DFT results

magnesium fluorotitanate (MgTiF6) (No. 225) by TASK -> calculated lowest direct bandgap 5.850 eV
Ag2SrGeS2Se2 (No. 1), P1 order with 56% unlike pairs by DFT-PBEsol -> ΔEf -0.70 eV/atom
GaTi2C (No. 160), +2% uniaxial strain along [1-100], other dimensions held by DFT (r2SCAN) -> nearest-neighbor distance averaged over all atoms 2.291 angstrom, shortest center-to-vertex distance in the Ti coordination polyhedron 2.096 angstrom, longest Ti bond length in the first coordination shell 2.147 angstrom
MoVTa (No. 74), +2.4% shear strain between [010] and [001] by DFT (r2SCAN) -> nearest-neighbor distance averaged over all atoms 2.691 angstrom, shortest center-to-vertex distance in the Mo coordination polyhedron 2.542 angstrom, longest Mo bond length in the first coordination shell 2.585 angstrom
SnPbSeTe (P4/nmm), +0.75% biaxial strain in the (001) plane by rev-vdW-DF2 -> strain along the (001) plane normal -0.070 %
NiPt6Ru (No. 123), on the lattice of RuIr6Ni by HSE12s (remark: doubtful) -> maximum site-projected spin moment 2.600 μ_B
Ru2CoSi (F-43m) by MACE-MPA-0 (machine-learned potential) -> lowest ω_opt(Γ) (< 0 if imaginary) 109.3 cm-1
Ga5NPAs3 (P1), P1 order with 45% unlike pairs by PET-OMat-S (machine-learned potential) -> ΔEf -0.27 eV/atom
Al2Ni3PdTi2 (No. 156), +1% uniaxial strain along [1-100] by PET-OMAD-S (machine-learned potential) -> volume 13.6 A^3/atom
AlGa6As6Sb (No. 160) by PBEsol+D3 (remark: doubtful: it includes the strain energy of another functional's geometry) -> ΔEf -0.30 eV/atom
Co4P4Se3S (No. 146) by SCAN -> volume 14.0 A^3/atom
YPd5Se (P4/mmm), +3% uniaxial strain along [001], other dimensions held by v2-sregTM -> R(589 nm) 52.42 %, refractive index at a wavelength of 589 nm 3.069, absorption index k at 589 nm 3.040, refractive index at a wavelength of 193 nm 1.392, absorption index k at 193 nm 1.723